| compound | symmetry | case | theory | remark | result | expt. |
|---|---|---|---|---|---|---|
| YB4 | P4/mbm | (211) surface | r2SCAN | - | E<sub>vac</sub> − E<sub>F</sub> 4.28 eV | YB4 (phase not stated): work function = 3.45 eV (1890 K, effective work function, approximate, thermionic emission) |
| HfNbC<sub>2</sub> (hafnium niobium carbide) | I4<sub>1</sub>/amd | - | r2SCAN | - | magnetic moment 0.00 Bohr magnetons per atom | - |
| TiGeO<sub>4</sub> | I-4m2 | temperature: 300 | HSE06 | - | lattice thermal conductivity along the most conductive direction at 300 K from the Boltzmann transport equation with HSE06 23.84 W/(m·K); HSE06-BTE average κ<sub>lat</sub> at 300 K with no isotope scattering 22.11 W/(m·K); HSE06-BTE ratio of four-phonon to total scattering for heat-conducting modes at T = 300 K 3.7 %; Λ<sub>50</sub> at 300 K (phonon BTE, HSE06) 48.8 nm; BTE-calculated a-axis lattice thermal conductivity κ<sub>L</sub> at T = 300 K at the HSE06 level 23.84 W/(m·K); bb component of the lattice thermal conductivity tensor at 300 K (BTE with HSE06 force constants) 23.84 W/(m·K) | - |
| Cu<sub>13</sub>Al<sub>2</sub>SnS<sub>16</sub> (copper aluminum tin sulfide) | Pmm2 | (010) surface | r2SCAN | - | surface energy γ 0.42 J/m² | - |
| VCoAs | F-43m | - | OFR2 | - | density ρ 7.47 g cm⁻³; DOS at E<sub>F</sub> 0.84 per eV per atom | - |
| Ti<sub>7</sub>N<sub>6</sub> (titanium nitride) | R-3 | spin-orbit: if heavy | anisotropic Eliashberg theory in r2SCAN | - | r2SCAN superconducting critical temperature from the anisotropic Eliashberg equations with any spin–orbit coupling (SOC) correction applied 0.8 K | - |
| Zn<sub>3</sub>Sn<sub>2</sub>P<sub>4</sub>Te | F222 | (021) surface | r2SCAN+rVV10 | may be polar | surface energy γ 0.86 J/m² | - |
| LaOI | P4/nmm | - | r2SCAN | - | bulk elastic modulus 23 GPa | - |
| Pd<sub>7</sub>Ga<sub>2</sub>O<sub>10</sub> (palladium gallium oxide) | P2/m | gap: HSE06 | r2SCAN, with independent particles | - | film thickness required to reach an optical density of 3 at 193 nm 75 nm; Re(ñ) of the film at 193 nm 2.10; imaginary part of the film's refractive index at 193 nm 1.40 | - |
| Cs<sub>8</sub>Cd<sub>9</sub>Te<sub>15</sub> (cesium cadmium telluride) | Cm | - | HSE06 | - | calculated VBM–CBM gap 1.01 eV | - |
| DyAlB<sub>4</sub> (dysprosium aluminum boride) | P6/mmm | - | r2SCAN | - | mean atomic volume 10.1 Å3/atom | - |
| BaSn<sub>2</sub>Te<sub>3</sub> (barium tin telluride) | P-3m1 | carriers: both | PBEsol, with HSE06's band energies | - | best-axis electron mobility from a full-matrix-element calculation 280 cm² V⁻¹ s⁻¹; μ<sub>e</sub> ⊥ c (tetragonal, trigonal or hexagonal) 280 cm² V⁻¹ s⁻¹; c-axis electron mobility (tetragonal, trigonal or hexagonal) 83 cm² V⁻¹ s⁻¹; weighted electron mobility μ(m*<sub>DOS</sub>/m<sub>e</sub>)^(3/2) 26 cm² V⁻¹ s⁻¹; electron momentum scattering time 25 fs; magnitude of the Seebeck coefficient at an electron concentration of 10¹⁸ cm⁻³ in that model 300 μV/K | - |
| CuPtO2 | Pmna | temperature: 300 | Boltzmann equation in the hybrid HSE06 | - | mode-averaged relative phonon linewidth ⟨Γ/ω⟩ (HSE06 + BTE, 300 K) 0.52 %; coherence fraction κ<sub>C</sub>/κ<sub>L</sub> at 300 K (HSE06, BTE) 0.19 % | - |
| Al<sub>3</sub>BN<sub>4</sub> | Pmn2<sub>1</sub> | - | HSE06 | - | mean atomic volume 9.1 Å3/atom | - |
| Ta<sub>2</sub>H<sub>3</sub> (tantalum hydride) | Pn-3m | - | r2SCAN | - | mean atomic volume 8.8 Å3/atom | - |
| Sn<sub>27</sub>O<sub>52</sub> (tin oxide) | P2/m | gap: G0W0, wavelength: 589, thickness: 500 | r2SCAN | - | calculated Kane parameter E<sub>p</sub> for the transition across the lowest direct bandgap 0.38 eV | - |